an optimally tuned hybrid (PBE-based) gives orthorhombic magnesium silicon nitride (space group Pna2_1) a computed band gap indirectness (E_dir − E_g) from the optimally tuned hybrid of 0.46 eV, a tuned short-range Hartree–Fock exchange fraction of 28.6 % and a position variance ⟨r²⟩ − ⟨r⟩² of the tuning Wannier function of 1.31 Å².

an optimally tuned hybrid (PBE-based, with a spin-orbit correction) gives SrY2S4 (space group Pnma) a computed band gap indirectness (E_dir − E_g) from the optimally tuned hybrid of 0.00 eV.

an optimally tuned hybrid (PBE-based) gives PrRbO2 (space group R-3m) (remark: 4f levels left out) a computed band gap indirectness (E_dir − E_g) from the optimally tuned hybrid of 0.03 eV, a tuned short-range Hartree–Fock exchange fraction of 23.7 % and a position variance ⟨r²⟩ − ⟨r⟩² of the tuning Wannier function of 1.52 Å².

an optimally tuned hybrid (PBE-based) gives beta-aluminium titanate (space group Cmcm) a computed band gap indirectness (E_dir − E_g) from the optimally tuned hybrid of 0.26 eV, a tuned short-range Hartree–Fock exchange fraction of 28.7 % and a position variance ⟨r²⟩ − ⟨r⟩² of the tuning Wannier function of 0.98 Å².

an optimally tuned hybrid (PBE-based) gives two-layer pseudowollastonite (calcium metasilicate) a computed band gap indirectness (E_dir − E_g) from the optimally tuned hybrid of 0.04 eV, a tuned short-range Hartree–Fock exchange fraction of 36.1 % and a position variance ⟨r²⟩ − ⟨r⟩² of the tuning Wannier function of 1.14 Å².

an optimally tuned hybrid (PBE-based, with a spin-orbit correction) gives AlCdAgTe3 (space group Cm) a computed band gap indirectness (E_dir − E_g) from the optimally tuned hybrid of 0.00 eV.

an optimally tuned hybrid (PBE-based) gives MgSHCl (space group P6_3mc) a computed band gap indirectness (E_dir − E_g) from the optimally tuned hybrid of 0.00 eV, a tuned short-range Hartree–Fock exchange fraction of 44.2 % and a position variance ⟨r²⟩ − ⟨r⟩² of the tuning Wannier function of 1.90 Å².

an optimally tuned hybrid (PBE-based, with a spin-orbit correction) predicts that Hf2N2S (space group Immm) has a computed band gap indirectness (E_dir − E_g) from the optimally tuned hybrid of 0.00 eV.

an optimally tuned hybrid (PBE-based, with a spin-orbit correction) gives PbSeHI (space group P6_3mc) a computed band gap indirectness (E_dir − E_g) from the optimally tuned hybrid of 0.86 eV.

an optimally tuned hybrid (PBE-based, with a spin-orbit correction) gives AgInS2 (space group Pna21) a computed band gap indirectness (E_dir − E_g) from the optimally tuned hybrid of 0.00 eV.

an optimally tuned hybrid (PBE-based, with a spin-orbit correction) predicts that ZnLa2O4 (space group Pnma) has a computed band gap indirectness (E_dir − E_g) from the optimally tuned hybrid of 0.03 eV.

an optimally tuned hybrid (PBE-based) gives X2-scandium oxyorthosilicate a computed band gap indirectness (E_dir − E_g) from the optimally tuned hybrid of 0.00 eV, a tuned short-range Hartree–Fock exchange fraction of 27.2 % and a position variance ⟨r²⟩ − ⟨r⟩² of the tuning Wannier function of 1.18 Å².

an optimally tuned hybrid (PBE-based) predicts that AgSmO2 (space group R-3m) (remark: 4f levels left out) has a computed band gap indirectness (E_dir − E_g) from the optimally tuned hybrid of 0.36 eV, a tuned short-range Hartree–Fock exchange fraction of 23.7 % and a position variance ⟨r²⟩ − ⟨r⟩² of the tuning Wannier function of 1.29 Å².

an optimally tuned hybrid (PBE-based) predicts that open-framework silicon (Si24) (space group Cmcm) has a computed band gap indirectness (E_dir − E_g) from the optimally tuned hybrid of 0.07 eV, a tuned short-range Hartree–Fock exchange fraction of 18.8 % and a position variance ⟨r²⟩ − ⟨r⟩² of the tuning Wannier function of 2.23 Å².

an optimally tuned hybrid (PBE-based, with a spin-orbit correction) predicts that Cu2SiSe3 (space group Cc) has a computed band gap indirectness (E_dir − E_g) from the optimally tuned hybrid of 0.00 eV.

an optimally tuned hybrid (PBE-based, with a spin-orbit correction) predicts that SrAlBO3F2 (space group P-62c) has a computed band gap indirectness (E_dir − E_g) from the optimally tuned hybrid of 0.03 eV.

an optimally tuned hybrid (PBE-based, with a spin-orbit correction) predicts that GaAg2BO4 (space group I-4) has a computed band gap indirectness (E_dir − E_g) from the optimally tuned hybrid of 0.39 eV.

an optimally tuned hybrid (PBE-based, with a spin-orbit correction) predicts that HgAg2SiSe3S (space group Pmn2_1) has a computed band gap indirectness (E_dir − E_g) from the optimally tuned hybrid of 0.04 eV.

an optimally tuned hybrid (PBE-based, with a spin-orbit correction) gives ZnCaO2 (space group Pmc2_1) a computed band gap indirectness (E_dir − E_g) from the optimally tuned hybrid of 0.02 eV.

an optimally tuned hybrid (PBE-based, with a spin-orbit correction) gives HfCa6S8 (space group Fm-3m) a computed band gap indirectness (E_dir − E_g) from the optimally tuned hybrid of 0.00 eV.

an optimally tuned hybrid (PBE-based, with a spin-orbit correction) gives ordered AlSb0.5P0.5 (space group I-42d) a computed band gap indirectness (E_dir − E_g) from the optimally tuned hybrid of 0.00 eV.

an optimally tuned hybrid (PBE-based, with a spin-orbit correction) predicts that RaAlBO3F2 (space group P-62c) has a computed band gap indirectness (E_dir − E_g) from the optimally tuned hybrid of 0.08 eV.

an optimally tuned hybrid (PBE-based, with a spin-orbit correction) predicts that AlZnCuTe3 (space group Cm) has a computed band gap indirectness (E_dir − E_g) from the optimally tuned hybrid of 0.04 eV.

an optimally tuned hybrid (PBE-based, with a spin-orbit correction) gives GaInTe3 (space group Cc) a computed band gap indirectness (E_dir − E_g) from the optimally tuned hybrid of 0.00 eV.

an optimally tuned hybrid (PBE-based, with a spin-orbit correction) gives TaCu2TlS4 (space group Ama2) a computed band gap indirectness (E_dir − E_g) from the optimally tuned hybrid of 0.02 eV.

an optimally tuned hybrid (PBE-based, with a spin-orbit correction) gives InGa2AlO6 (space group C2/c) a computed band gap indirectness (E_dir − E_g) from the optimally tuned hybrid of 0.04 eV.

an optimally tuned hybrid (PBE-based, with a spin-orbit correction) gives ZrCa6O8 (space group Fm-3m) a computed band gap indirectness (E_dir − E_g) from the optimally tuned hybrid of 0.00 eV.

an optimally tuned hybrid (PBE-based, with a spin-orbit correction) gives TlIn5S8 (space group Cm) a computed band gap indirectness (E_dir − E_g) from the optimally tuned hybrid of 0.07 eV.

an optimally tuned hybrid (PBE-based, with a spin-orbit correction) predicts that InZn2AgSe4 (space group I-42m) has a computed band gap indirectness (E_dir − E_g) from the optimally tuned hybrid of 0.00 eV.

an optimally tuned hybrid (PBE-based, with a spin-orbit correction) predicts that Mg2CaAs2 (space group P-3m1) has a computed band gap indirectness (E_dir − E_g) from the optimally tuned hybrid of 0.53 eV.

an optimally tuned hybrid (PBE-based) gives MgAlBO4 (space group Pnma) a computed band gap indirectness (E_dir − E_g) from the optimally tuned hybrid of 0.07 eV, a tuned short-range Hartree–Fock exchange fraction of 35.7 % and a position variance ⟨r²⟩ − ⟨r⟩² of the tuning Wannier function of 0.82 Å².

an optimally tuned hybrid (PBE-based, with a spin-orbit correction) predicts that ZnAlAsSe (space group R3m) has a computed band gap indirectness (E_dir − E_g) from the optimally tuned hybrid of 0.00 eV.